{"compound": "Bi2Sb4SeTe8", "space_group": "C2/m, monoclinic", "system": "sheet, 2L", "method": "r2SCAN+D4", "calculated band gap [eV]": 0.61}
{"compound": "Ga3PAs2", "system": "(010) film, thickness ≈ 10 Å, indexed as {10-10} in the underlying hexagonal cell, Bi substituted for the outermost As", "method": "DFT-PBEsol", "calculated band gap [eV]": 0.00}
{"compound": "Ag-Au-In compound Ag3AuIn8", "space_group": "Ibam, orthorhombic", "method": "r2SCAN+rVV10", "calculated band gap [eV]": 0.00}
{"compound": "Ca3Ga4Si2 (calcium gallium silicide)", "space_group": "C2/m, monoclinic", "system": "(110) surface plane, 7.8 Å thick", "method": "HISS", "calculated band gap [eV]": 0.00}
{"compound": "WGe2", "space_group": "Cmcm", "method": "LAK", "calculated band gap [eV]": 0.00}
{"compound": "Ti-Co-Al compound Ti2Co2Al", "space_group": "P4/mbm, tetragonal", "method": "DFT (LDA)", "calculated band gap [eV]": 0.00}
{"compound": "Bi2Sb4S4Te5", "space_group": "Cm, monoclinic", "method": "r2SCAN+D3(BJ)", "calculated band gap [eV]": 0.23}
{"compound": "Ta-Mo compound Ta4Mo", "space_group": "I4/mmm, tetragonal", "method": "DFT-PBEsol", "calculated band gap [eV]": 0.00}
{"compound": "Ca-Mg-Y compound Ca5Mg4Y", "space_group": "P4/mmm, tetragonal", "method": "HSEsol", "calculated band gap [eV]": 0.00}
{"compound": "ZrSnTe4 (zirconium tin telluride)", "space_group": "Imma, orthorhombic", "system": "(110) surface plane, 5.6 Å thick", "method": "r2SCAN+SOC", "calculated band gap [eV]": 0.00}
{"compound": "Ti-Nb compound TiNb", "space_group": "P4/nmm, tetragonal", "system": "(110) surface plane, 6.9 Å thick", "method": "DFT-PBEsol", "calculated band gap [eV]": 0.00}
{"compound": "Hf3Zr2N4 (hafnium zirconium nitride)", "space_group": "C2/m, monoclinic", "method": "DFT-HSE06", "calculated band gap [eV]": 0.00}
{"compound": "MoFe2Pt3", "space_group": "P4/mmm", "system": "(110) surface, 7.6 Å film", "method": "MS-B86bl", "calculated band gap [eV]": 0.00}
{"compound": "Ge2Te3", "space_group": "P-31m, trigonal", "system": "sheet, 4L", "method": "r2SCAN+SOC", "calculated band gap [eV]": 0.00}
{"compound": "Nb2MoSe6", "space_group": "C2/m", "system": "sheet, 2 layers", "method": "HSE06+D3(BJ)", "calculated band gap [eV]": 0.00}
{"compound": "Ti-Ta-W-Mo compound Ti2TaW2Mo4", "space_group": "C2/m, monoclinic", "method": "rVV10", "calculated band gap [eV]": 0.00}
{"compound": "Mo4CoGaSe2S6", "space_group": "R3m, rhombohedral", "method": "DFT-PBEsol", "calculated band gap [eV]": 0.00}
{"compound": "La-Pd-Ag compound La4PdAg3", "space_group": "P4/mmm, tetragonal", "system": "(110) surface plane, 5.3 Å thick", "method": "DFT-r2SCAN", "calculated band gap [eV]": 0.00}
{"compound": "V-Pd-Cu compound VPd3Cu2", "system": "(101) film, thickness ≈ 13 Å, indexed as {301} in the underlying tetragonal cell, Zn substituted for the outermost Cu", "method": "DFT-HSE06", "calculated band gap [eV]": 0.00}
{"compound": "OsTlO3 (osmium thallium oxide)", "space_group": "R-3, rhombohedral", "system": "(11-20) surface plane, 10.7 Å thick", "method": "HSE12s+SOC", "calculated band gap [eV]": 0.22}
{"compound": "Sc4Te5Se", "space_group": "C2", "method": "B1WC", "calculated band gap [eV]": 1.23}
{"compound": "Mg6CrWN8 (magnesium chromium tungsten nitride)", "space_group": "Cm, monoclinic", "method": "DFT-HSE06", "calculated band gap [eV]": 2.73}
{"compound": "LiCeCu2P2 (lithium cerium copper phosphide)", "space_group": "P-3m1, trigonal", "system": "(11-20) surface plane, 4.0 Å thick", "method": "DFT-HSE06", "remark": "doubtful", "calculated band gap [eV]": 0.84}
{"compound": "Ga4AlN2P3", "system": "(11-20) film, about 7 Å thick (on the ordered crystal's own axes)", "method": "DFT-PBEsol", "calculated band gap [eV]": 1.13}
{"compound": "LaSnO2Br", "space_group": "Fmm2", "method": "DFT-HSE06", "calculated band gap [eV]": 3.07}
{"compound": "PtAl4Ge (platinum aluminum germanide)", "space_group": "P4/mmm, tetragonal", "system": "(101) surface plane, 10.3 Å thick", "method": "BLYP", "calculated band gap [eV]": 0.00}
{"compound": "CaAuSb (calcium gold antimonide)", "space_group": "P63mc, hexagonal", "system": "(11-20) surface plane, 4.6 Å thick", "method": "DFT-PBEsol", "calculated band gap [eV]": 0.38}
{"compound": "aluminium sulphide", "space_group": "I41md, tetragonal", "method": "DD-RSH-CAM", "calculated band gap [eV]": 5.04, "experiment": "Al2S3 (α, P61): band gap = 4.1 eV (300 K)"}
{"compound": "HfZrCuSi4", "space_group": "Cmcm", "system": "(001) surface, 7.3 Å film", "method": "DFT-HSE06", "calculated band gap [eV]": 0.00}
{"compound": "Cu2GaBS4", "space_group": "C2, monoclinic", "method": "DFT-PBEsol", "remark": "doubtful: it relaxed to a cell whose proportions differ from the given one's by over 8%", "calculated band gap [eV]": 1.71}
{"compound": "SiGe3C4", "space_group": "Amm2, orthorhombic", "method": "HSE12", "calculated band gap [eV]": 3.24}
{"compound": "Zr3Pd4SbPAs2", "space_group": "Fmm2, orthorhombic", "method": "DFT-HSE06", "calculated band gap [eV]": 0.56}